Simulation summary

Pbcn-phase Hf0.5Zr0.5O2 with Sr and Nb substituting 6.25% and 12.5% of the cations, respectively, fully relaxed, single Hf13Zr13Nb4Sr2O64 SQS by r2SCAN (remark: not checked against measurements) -> energy above the polar orthorhombic phase (Pca2_1) 13.8 meV per formula unit
aqueous [Cd(C2H7NO)2(H2O)2]²⁺, distorted octahedral, singlet, ligand bound by 2 alcohol OH and 2 amine N, protonated at coordinated alcohol O ×2; ligand, in any protonation state: ethanolamine by ωB97M-V/SMD//B3LYP-D4 with no outer waters -> energy of the highest occupied molecular orbital -10.334 eV, E_LUMO (possibly a diffuse state) 0.519 eV, ΔE_solv (continuum model) -794.8 kJ mol⁻¹, dipole moment relative to the centre of mass 3.41 D
wurtzite AlN (space group P63mc), Mg on Al's site next to a vacancy of Al, charge 0, spin 1, about Cs symmetry, nucleus: Al with 4 N at 1.83 to 1.89 Å, 1.89 Å from the atom with the most spin, mean of 2 alike by r²SCAN on HSE06 geometries (remark: the ground state is unsure; may be spin-contaminated) -> ²⁷Al quadrupolar coupling constant 4.45 MHz, spin-up minus spin-down electron count in the atom's Voronoi cell -0.002 electrons
H transfer from adsorbed SiHCH2CHCH2 to the Ni/Si-terminated NiSi(010) surface (unit cell with b < a < c) to give SiCH2CHCH2* and H* by harmonic transition-state theory on r²SCAN+rVV10//rev-vdW-DF2 (remark: the same calculation in rev-vdW-DF2 missed its lab check on barriers) -> log10 of the rate constant of the forward reaction in s⁻¹ at 200 °C 7.5, log10 of the rate constant of the forward reaction in s⁻¹ at 300 °C 8.5, log10 of the rate constant of the forward reaction in s⁻¹ at 400 °C 9.2, log10(k_rev/s⁻¹) at 300 °C, per site at unit coverages 7.7
thermal ALD Ru on Ru(10-11), pulse sequence Ru(EtCp)2 → O2, doses: 10 Pa for 2 s then 100 Pa for 10 s, with 5 s purges by a mean-field microkinetic model on RPBE//rev-vdW-DF2 (worse than guessing on published processes) (remark: this model missed its lab check; the model has no sink for the precursor's carbon, so any that stays limits growth; saturation is unsure, as dense layers rebuild the surface; etching; that may be false, as this functional puts deposition too far uphill; etching may be this functional's error) -> net growth per cycle (GPC) of Ru at 400 °C -0.65 atoms/nm²
amorphous In2O3, O atom (bonded to 4 In; 2.76 Å from the defect) at an O vacancy holding one H (charge +1; as H on metal; the missing O was bonded to 4 In; nearest metals In at 2.0 Å, In at 2.3 Å, In at 2.4 Å, In at 2.8 Å and In at 4.0 Å) by r2SCAN (remark: not checked against measurements; a learned potential made the glass; without the cell's charged background, about 0.2 eV higher per unit of positive charge; with the core hole its sign may differ) -> initial-state ΔBE(O 1s) vs. the O mean in the defect-free film 0.79 eV, O 1s BE shift (initial state only, same atom, defective minus pristine) 0.33 eV
the reaction Rh(CH2CHCHCH2)(Cp)* + O* → Rh(CH2CHCCH2)(Cp)* + OH* on Rh(111) precovered with 10.2 O per nm², 1.57 nm² cell by harmonic transition-state theory on r²SCAN+rVV10//rev-vdW-DF2 (remark: the same calculation in rev-vdW-DF2 missed its lab check on clean surfaces' barriers; an adsorbate's ring lies on the surface, and has nearly left its metal; the barrier may be too high, as the path starts above the reactants' lowest state; the slab's lower magnetic state isn't used; may be too fast, as any rise to the separated fragments isn't counted) -> log10 of the forward rate constant in s⁻¹ at 200 °C, per site at unit coverages -11.5, log10 of the forward rate constant in s⁻¹ at 300 °C, per site at unit coverages -7.0, log10 of the forward rate constant in s⁻¹ at 400 °C, per site at unit coverages -3.9
gaseous GaCpMe, name: (cyclopentadienyl)(methyl)gallium by G0W0@ωB97X-D3(BJ)//ωB97X-D3(BJ) (remark: not checked against measurements) -> IE of occupied level 7, numbered from the top with degenerate levels merged 13.6 eV, IE of occupied level 8, numbered from the top with degenerate levels merged 14.0 eV, IE of occupied level 9, numbered from the top with degenerate levels merged 14.4 eV, IE of occupied level 10, numbered from the top with degenerate levels merged 17.3 eV, IE of occupied level 11, numbered from the top with degenerate levels merged 17.8 eV, IE of occupied level 12, numbered from the top with degenerate levels merged 21.7 eV
BSG dielectric containing four boron atoms per 15 silicon atoms (represented by Si30B8O72), reaction Si-O + NH3 → Si-NH2 + H-O of one molecule with one Si-O bond, at one 1.63 Å bond picked for a low transition state and for a low product, with the attacked Si bonded to 4 O, and the leaving O to 1 B and 1 Si at an angle of 137° to the bond by r²SCAN on r²SCAN+rVV10 geometries (remark: barely checked against measurements; the glass is a bond-switching model; probably about 0.2 eV too low, to judge by coupled cluster on molecules) -> ETS (vs. free gas + empty glass) 0.53 eV, activation energy Ea from the lowest-energy pre-reaction state at the bond 0.57 eV
4H-SiC, Ti dopant on a Si site next to a N dopant on a C site (Ti_Si–N_C), 4H polytype, charge 0, spin 1/2, on the hexagonal site of C and the quasi-cubic site of Si, about Cs symmetry, nucleus: C with 3 Si at 1.83 to 1.85 Å and 1 Ti at 2.02 Å, 2.02 Å from the atom with the most spin, mean of 2 alike by HSE06 -> ¹³C hyperfine A-tensor eigenvalue closest to zero -8.93 MHz, middle principal component of the carbon-13 HFC tensor (ordered by magnitude) -10.2 MHz, ¹³C hyperfine tensor eigenvalue with the largest absolute value -11.2 MHz, core contribution to A_iso(¹³C) 2.22 MHz
O diffusion toward the bulk at the Ni-terminated (100) face of δ-phase Ni2Si, axis order b < a < c, weakest-bound atom of the adsorbed O layer, 9.6 nm⁻² or 5 per cell, with the others on the surface, most stable surface site to most stable site (depth ≤ 2.15 Å) by BEEF-vdW on rescaled rev-vdW-DF2 geometries (remark: not checked against measurements; metastable, as a structure with another adatom moved lies lower; magnetic, but relaxed without spin; the highest saddle may be that of a move along the surface; the saddle leads to a state with another adatom moved) -> overall activation barrier Ea (not ZPE-corrected) 0.74 eV
stack of two MoSSe monolayers with opposing dipoles (S-Mo-Se/Se-Mo-S) in the AbA BcB arrangement, P⊥ = 8 GPa, sites bottom → top, anions uppercase by LDA (remark: not checked against measurements) -> van der Waals gap (distance between facing atomic planes) 2.622 Å, potential step (top vacuum minus bottom vacuum) -119.9 mV, rigid-layer shear mode frequency 40.1 1/cm, wavenumber of the rigid-layer breathing mode 66.0 1/cm, splitting between the two highest valence bands at K 165 meV, average electrostatic potential at the top-layer atoms relative to the bottom-layer atoms -109.8 mV
rutile SnO2, vanadium dopant on a Sn site, net spin moment: 1 μB for charge +2, 0 μB for charge +1 by HSE06 (remark: from an extrapolated curve; such values missed their lab check) -> Franck–Condon energy EFC in final charge state +2, from the ground-state geometry of initial charge state +1 1.25 eV, dimensionless Huang–Rhys coupling constant S for the defect relaxing in charge state +2 from its charge +1 geometry 40
TS2 for the aqueous ClO⁻ oxidation of the Si-Ge bond in the SiH(OH)2-GeH3 cluster model of SiGe, 3 further explicit waters, etchant at 1 mol/L, multistep oxidation; at this point: Ge-O forms, Si-Ge breaks and O-Cl breaks by ωB97M-V/SMD//B3LYP-D4 -> WBI(Si–Ge_leaving) 0.71, IAO charge on the central Si atom 1.34 e, IAO charge on the leaving Ge 0.08 e
V2N (space group P-31m, #162), Zn diffusion by exchange with a vacancy, occupying the V lattice site, associated with a missing V atom by PBEsol on r²SCAN geometries (remark: the same calculation in r2SCAN missed its lab check; a structure wasn't relaxed in its final electronic state) -> activation energy for diffusion with a frozen-in vacancy concentration 2.57 eV
GaN(0001) with 3 Cl per 4 outermost Ga atoms, ligand transfer Cl* + Zn(C2H5)2 → C2H5* + ZnCl(C2H5), which hands C2H5 to a top Ga atom (originally bonded to 3 N and 2 Cl), 1.05 nm² surface cell by rev-vdW-DF2//r²SCAN+rVV10 (remark: r2SCAN+rVV10 missed its lab check on barriers; the polar slab has an unscreened field) -> barrier height measured from the initial state of the reaction path 0.96 eV, ETS relative to the separated reactants 0.56 eV, reverse activation energy from the adsorbed products 0.97 eV, overall barrier including desorption (largest rise from any state to a later one) 0.96 eV